Simulation summary

LDA gives a bilayer of PtSSe (Se-Pt-S from the bottom) on PtSSe (S-Pt-Se from the bottom) in AbC AbC stacking (bottom-up stacking notation, uppercase anions) (remark: not checked against measurements) a calculated band gap of 0.6 eV.